second transition state in the aqueous cleavage of the Si-Sb bond of Si(OH)3-SbH2 (a cluster model of antimony-doped silicon) by HF, 3 further explicit waters, etchant at 1 mol/L, associative path; at this point: Si-Sb breaks | B3LYP-D4/C-PCM | Si-Sb distance (bond to the leaving group): 3.212 Å | magnitude of the imaginary frequency: 90 cm-1
second intermediate in the aqueous cleavage of the Si-Sb bond of SiH2(OH)-SbH2 (a cluster model of antimony-doped silicon) by HF2⁻ with NH4⁺, 3 further explicit waters, etchant at 1 mol/L, its parts already together, associative path; at this point: with the bond broken and a new group on the center | B3LYP-D4/C-PCM | Si-Sb distance (bond to the leaving group): 3.943 Å | Si-F distance (new bond): 1.629 Å | angle between the new bond and the bond to the leaving group: 168 degrees
transition state in the aqueous oxidation of the Si-Sb bond of SiH2(OH)-SbH2 (a cluster model of antimony-doped silicon) by peracetic acid with HF, 3 further explicit waters, etchant at 1 mol/L, its parts already together, one-step oxidation; at this point: Si-O forms, Sb-O forms, Si-Sb breaks, O-O breaks and 5 H transfers | B3LYP-D4/C-PCM | Si-Sb distance (bond to the leaving group): 2.622 Å | magnitude of the imaginary frequency: 489 cm-1 | Si-O distance (forming bond): 2.104 Å | angle between the forming bond and the bond to the leaving group: 82 degrees
intermediate in the aqueous oxidation of the Si-Sb bond of Si(OH)3-SbH2 (a cluster model of antimony-doped silicon) by HO2⁻, 3 further explicit waters, etchant at 1 mol/L, multistep oxidation; at this point: adduct | B3LYP-D4/C-PCM | Si-Sb distance (bond to the leaving group): 2.659 Å